First-principles data

wurtzite GaN (space group P63mc), Sb on Ga's site, charge +1, spin 1/2, about C3v symmetry, nucleus: Ga with 4 N at 1.92 to 1.97 Å, 3.88 Å from the atom with the most spin, mean of 6 alike
functional: PBEsol on HSE06 geometries
remark: the isotropic part lacks core polarization
isotropic hyperfine parameter a(⁶⁹Ga): 1.24 MHz
b(⁶⁹Ga) (axial hf term, A∥ = a + 2b): 0.47 MHz

β-gallia, N_i, charge 0, spin 1/2, about C1 symmetry, nucleus: Ga with 6 O at 1.90 to 2.07 Å, 2.72 Å from the atom with the most spin
functional: DFT-HSE06
remark: the isotropic part lacks core polarization
isotropic hyperfine parameter a(⁶⁹Ga): 124 MHz
b(⁶⁹Ga) (axial hf term, A∥ = a + 2b): 7.27 MHz

InGaZnO4 (IGZO) (space group P2/m, #10), nearest-neighbor O_i–Hf_In pair, Ga and Zn ordered in rows, charge +2, spin 1/2, on the In site with 6 O at a mean 2.19 Å, about Cs symmetry, nucleus: Ga with 5 O at 1.86 to 2.22 Å, 2.22 Å from the atom with the most spin
functional: DFT-HSE06
remark: the isotropic part lacks core polarization
isotropic hyperfine parameter a(⁶⁹Ga): 1.11 MHz
b(⁶⁹Ga) (axial hf term, A∥ = a + 2b): 0.48 MHz